Computed values

CHGNet 0.3.0 (machine-learned potential) gives HfTaPt$_{10}$ (C2/m, no. 12) a lowest optical phonon at the zone centre (negative if imaginary) of 27.67 cm⁻¹.

SG4 gives Mn$_{2}$FeNi (Pmm2, no. 25) (P = 2 GPa) a lowest optical phonon at the zone centre (negative if imaginary) of 148.7 cm⁻¹.

PBEsol predicts that beta-tungsten silicide has a lowest optical phonon at the zone centre (negative if imaginary) of 155.0 cm⁻¹.

r2SCAN+D3(BJ) gives In₂SSeTe (P2₁/m, #11) a lowest optical phonon at the zone centre (negative if imaginary) of -35.66 cm⁻¹.